{"formula": "Fe₃Ni₂Rh", "sg": "Cmmm", "xc": "DFT-r2SCAN", "dNN(Fe–Ni) [Å]": 2.49, "dNN(Fe–Rh) [Å]": 2.55, "dNN(Ni–Rh) [Å]": 2.57}
{"formula": "antiperovskite Yb₃PbO", "xc": "DFT-r2SCAN", "dNN(Yb–O) [Å]": 2.39, "dNN(Yb–Pb) [Å]": 3.39}
{"formula": "ZrPtSi₃", "sg": "P2/m", "xc": "DFT-r2SCAN", "dNN(Pt–Si) [Å]": 2.31, "distance between nearest silicon atoms [Å]": 2.33, "dNN(Zr–Si) [Å]": 2.81}
{"formula": "LaMgAuAl₂", "sg": "Imm2", "xc": "DFT-r2SCAN", "dNN(Au–Al) [Å]": 2.51, "dNN(Mg–Au) [Å]": 2.64, "dNN(La–Al) [Å]": 3.32}
{"formula": "La₃Cu₂", "sg": "I4/mmm", "xc": "DFT-r2SCAN", "dNN(La–Cu) [Å]": 3.12}
{"formula": "ZrGeF₆", "sg": "P2/c", "xc": "r2SCAN+rVV10", "dNN(Ge–F) [Å]": 1.91, "dNN(Zr–F) [Å]": 2.02}
{"formula": "CoPd3", "sg": "P63/mmc", "xc": "DFT-r2SCAN", "distance between nearest palladium atoms [Å]": 2.68, "dNN(Co–Pd) [Å]": 2.70}
{"formula": "Ba₈ZnGa₂", "sg": "C2/m", "xc": "DFT-r2SCAN", "dNN(Ba–Ga) [Å]": 3.34, "dNN(Ba–Zn) [Å]": 3.53}
{"formula": "α-V₂O₅", "xc": "r2SCAN+rVV10", "dNN(V–O) [Å]": 1.58}
{"formula": "RbNaCe2S4", "sg": "Imma", "xc": "r2SCAN+rVV10", "dNN(Ce–S) [Å]": 2.84, "dNN(Na–S) [Å]": 3.12, "dNN(Rb–S) [Å]": 3.18}
{"formula": "C₈H₁₂MnN₂O₄S", "sg": "Pmc2₁", "xc": "r2SCAN+rVV10", "dNN(N–H) [Å]": 1.02, "dNN(H–C) [Å]": 1.09, "distance between nearest carbon atoms [Å]": 1.39, "dNN(O–S) [Å]": 1.48, "dNN(Mn–O) [Å]": 2.14}
{"formula": "Rb₂PdI₃F", "sg": "Amm2", "xc": "r2SCAN+rVV10", "dNN(Pd–F) [Å]": 2.10, "dNN(Pd–I) [Å]": 2.55, "dNN(Rb–F) [Å]": 2.91}
{"formula": "Sr2RhGa3", "sg": "P63/mmc", "xc": "DFT-r2SCAN", "distance between nearest gallium atoms [Å]": 2.66, "dNN(Rh–Ga) [Å]": 2.69, "dNN(Sr–Ga) [Å]": 3.21}
{"formula": "Ag6CdTe4", "sg": "I-42m", "xc": "r2SCAN+rVV10", "dNN(Ag–Te) [Å]": 2.85, "dNN(Cd–Te) [Å]": 2.88, "distance between nearest silver atoms [Å]": 2.89}
{"formula": "C₅H₄NI", "sg": "Fdd2", "xc": "r2SCAN+rVV10", "dNN(C–H) [Å]": 1.08, "dNN(C–N) [Å]": 1.34, "distance between nearest carbon atoms [Å]": 1.39, "dNN(C–I) [Å]": 2.11}
{"formula": "Sr5Ni2Sb", "sg": "I4/mcm", "xc": "DFT-r2SCAN", "distance between nearest nickel atoms [Å]": 2.30, "dNN(Sr–Ni) [Å]": 3.12, "dNN(Sr–Sb) [Å]": 3.50}
{"formula": "C₈H₄ClF₃N₄", "sg": "P2₁2₁2₁", "xc": "r2SCAN+rVV10", "dNN(C–H) [Å]": 1.07, "dNN(C–N) [Å]": 1.31, "dNN(C–F) [Å]": 1.34, "distance between nearest nitrogen atoms [Å]": 1.36, "distance between nearest carbon atoms [Å]": 1.37, "dNN(C–Cl) [Å]": 1.73}
{"formula": "TlRaVS₄", "sg": "P2₁/m", "xc": "r2SCAN+rVV10", "dNN(V–S) [Å]": 2.13, "dNN(Tl–S) [Å]": 3.18, "dNN(Ra–S) [Å]": 3.21}
{"formula": "La₂YAs₃", "sg": "I4/mmm", "xc": "r2SCAN+rVV10", "dNN(Y–As) [Å]": 2.95, "dNN(La–As) [Å]": 3.00}
{"formula": "Ba₂Sb₃", "sg": "Immm", "xc": "r2SCAN+rVV10", "distance between nearest antimony atoms [Å]": 3.10, "dNN(Ba–Sb) [Å]": 3.58}
{"formula": "Co₃RhGa₄", "sg": "Pmmm", "xc": "DFT-r2SCAN", "dNN(Co–Ga) [Å]": 2.44, "dNN(Rh–Ga) [Å]": 2.51}
{"formula": "Ni₄Ge₃As₉", "sg": "Cm", "xc": "DFT-r2SCAN", "dNN(Ni–As) [Å]": 2.34, "dNN(Ni–Ge) [Å]": 2.37}
{"formula": "C7H9NO6S", "sg": "P-1", "xc": "r2SCAN+rVV10", "dNN(H–O) [Å]": 1.01, "dNN(H–N) [Å]": 1.03, "dNN(C–H) [Å]": 1.08, "dNN(C–O) [Å]": 1.23, "distance between nearest carbon atoms [Å]": 1.38, "dNN(O–S) [Å]": 1.45}
{"formula": "Cu2NiTe4", "sg": "Imma", "xc": "DFT-r2SCAN", "dNN(Cu–Te) [Å]": 2.52, "dNN(Ni–Te) [Å]": 2.59}